Simulation summary

According to PBEsol, Y4InZn in P4/mmm has an elastic constant C33 of 73.44 GPa, an elastic constant C44 of 48.77 GPa, a Poisson's ratio (Hill average) of 0.262, a longitudinal speed of sound in a polycrystal of 4.091 km/s, a transverse speed of sound in a polycrystal of 2.322 km/s and an elastic Debye temperature of 258.1 K.
At the PBEsol level, MgLaCu2 in P63/mmc shows an elastic constant C33 of 69.79 GPa, an elastic constant C44 of 31.43 GPa, a Poisson's ratio (Hill average) of 0.362, a longitudinal speed of sound in a polycrystal of 3.924 km/s, a transverse speed of sound in a polycrystal of 1.823 km/s and an elastic Debye temperature of 225.4 K.